| Crystal | System | Functional | Remark | Isotropic ³³S hyperfine constant [MHz] | Anisotropic ³³S hyperfine parameter b (A∥ = a + 2b) [MHz] |
|---|---|---|---|---|---|
| low quartz (SiO₂) | As–S complex (As_Si–S_O), charge 0, spin 1/2, about C1 symmetry, nucleus: S with 1 Si at 2.07 Å and 1 As at 2.34 Å, part of the defect and with the most spin | DD-PBE0 on HSE06 geometries | the isotropic part lacks core polarization | 20.0 | 50.8 |
| baddeleyite-type HfO₂ | S–F complex (S_O–Fᵢ), charge 0, spin 1/2, on the O site with 3 Hf at a mean 2.08 Å, about C1 symmetry, nucleus: S with 3 O at 2.24 to 2.53 Å, 4 Hf at 2.45 to 2.64 Å and 1 F at 2.54 Å, part of the defect and with the most spin | DD-PBE0 on HSE06 geometries | this charge is never the stable one; the isotropic part lacks core polarization | 23.1 | 58.6 |
| gallium nitride GaN | S–vacancy complex (S_N–Vac_Ga), charge -1, spin 1/2, about C1 symmetry, nucleus: S with 3 Ga at 2.24 to 2.27 Å, part of the defect, 3.08 Å from the atom with the most spin | PBEsol on HSE06 geometries | the isotropic part lacks core polarization | -2.39 | 1.60 |